Computed values

HfB2O5 (P21/c) | DD-r2SCANH with spin-orbit coupling | excess of the least direct gap over the band gap by DD-r2SCANH: 0.14 eV
Tl2CuTaTe4 (C2/c) | DD-r2SCANH with spin-orbit coupling | excess of the least direct gap over the band gap by DD-r2SCANH: 0.36 eV
Cd2Zn3I8 (P21/m) | DD-r2SCANH with spin-orbit coupling | excess of the least direct gap over the band gap by DD-r2SCANH: 0.00 eV
WO3 (Fd-3m) | DD-r2SCANH with spin-orbit coupling | excess of the least direct gap over the band gap by DD-r2SCANH: 0.33 eV
TiHfLi4O6 (C2/c) | DD-r2SCANH with spin-orbit coupling | excess of the least direct gap over the band gap by DD-r2SCANH: 0.21 eV
cristobalite-type boron arsenate | DD-r2SCANH with spin-orbit coupling | excess of the least direct gap over the band gap by DD-r2SCANH: 0.41 eV
barium hexafluorosilicate (R-3m) | DD-r2SCANH with spin-orbit coupling | excess of the least direct gap over the band gap by DD-r2SCANH: 0.00 eV
ZnMgRb2F6 (P4/mmm) | DD-r2SCANH with spin-orbit coupling | excess of the least direct gap over the band gap by DD-r2SCANH: 1.12 eV